Crystal	Symmetry	System	Functional	Remark	Result	measured
Pb3Nb2O8	R-3m, No. 166	lattice parameters set to Ba3Nb2O8 values	LDA	-	calculated bandgap 3.1 eV	unstrained Pb3Nb2O8 (phase not stated): band gap = 2.72 eV
K4OI2	I4/mmm	-	LDA	doubtful: it includes the strain energy of another functional's geometry	E_f -1.6 eV atom⁻¹	-